Computed values

[PET-OMat-S (machine-learned potential)] TiTa3Nb2Ge3 [R3] (remark: doubtful: the cell and its end members may not have kept one structure): excess enthalpy over a mechanical mixture of R3 TiNb5Ge3 and R3 TiTa5Ge3 = 5.932 meV per atom